Computed values

Formula, Symmetry, Theory, Result
C₂₄H₃₂CdN₄O₁₄S₂, "P1̄, No. 2", r2SCAN+rVV10 shifted to the HSE06 gap, refractive index at 589 nm (at 24° from c) 1.55; refractive index at 589 nm (at 29° from a) 1.81; refractive index at 589 nm (at 47° from b) 1.94
Cs2NaInBr4, P2/m, r2SCAN+rVV10 shifted to the HSE06 gap, refractive index at 589 nm (nearly perpendicular to the ab plane) 1.87; refractive index at 589 nm (along b) 1.87; refractive index at 589 nm (at 9° from a) 1.89